First-principles data

According to ωB97M-V/SMD//B3LYP-D4 with no outer waters, the water-solvated [Hf(C$_{6}$H$_{5}$O$_{3}$)(OH)$_{3}$(H$_{2}$O)] complex (distorted octahedral, singlet, ligand bound by 1 carbonyl O and 1 phenolic O; ligand, in any protonation state: maltolate) has a Wiberg bond index between Hf and the ligand's phenolic O of 0.53, a Wiberg bond order from Hf to the ligand's carbonyl O of 0.38, a lowest Wiberg index between hafnium and a hydroxo ligand of 0.80, a largest Wiberg index between hafnium and any coordinated OH⁻ of 0.84 and a Wiberg bond order between Hf and coordinated water of 0.28.